Q: What does rev-vdW-DF2 give for NH2 adsorbed on Ru(0001) precovered with 0.6 cymene per nm² (1.59 nm² cell, cymene: p-cymene) (remark: this method missed its lab check on clean surfaces; the clean surface's cell may differ in width)?
A: The change in E$_{ads}$ with respect to the pristine surface (positive = less strongly bound) is 0.07 eV.